DFT results

1. InGaZnO₄ quenched into the amorphous state at 270 K ps⁻¹, In atom (bonded to 5 O; 2.80 Å from the defect) at an O vacancy holding one H (charge -1; as H on metal; the missing O was bonded to 2 In and 1 Ga; nearest metals Zn at 1.5 Å, In at 1.9 Å, Zn at 2.1 Å, Zn at 2.6 Å and Ga at 3.0 Å): r2SCAN meta-GGA (remark: not checked against measurements; a learned potential made the glass; metals trap two of the electrons, and in HSE06 such forms are almost never as stable as charge +1; includes a lasting rearrangement of the glass; without the cell's charged background, about 0.2 eV higher per unit of positive charge; with the core hole its sign may differ) initial-state indium 1s core-electron binding energy minus its mean value in the film without defects 0.15 eV, initial-state indium 1s core-electron binding energy minus that of the same atom without the defect 0.17 eV